DFT results

Formula; System; Method; Remark; Result
the reaction H2* + Cl* → HCl* + H* on Al-terminated D023-ZrAl3(110); -; rev-vdW-DF2; DFT didn't follow the whole path; "H-H distance in the transition state (breaking bond) 1.24 Å; H-Cl distance in the transition state (forming bond) 1.44 Å; magnitude of the transition state's imaginary frequency (rigid slab) 268 cm-1; net Bader charge on the adsorbate in the transition state -0.84 e; zero-point correction to the forward barrier -0.03 eV"
Langmuir–Hinshelwood step H2* + F* → HF* + H* on the (211) surface of Ir precovered with 14.6 F per nm²; lateral cell area: 1.09 nm²; rev-vdW-DF2; "the layer has a lower arrangement that the search missed; the layer rearranges into a higher form than its reference, and a lower one may exist"; "H-H distance in the transition state (breaking bond) 1.01 Å; H-F distance in the transition state (forming bond) 1.34 Å; magnitude of the transition state's imaginary frequency (rigid slab) 846 cm-1; net Bader charge on the adsorbate in the transition state -0.27 e; zero-point correction to the forward barrier 0.03 eV"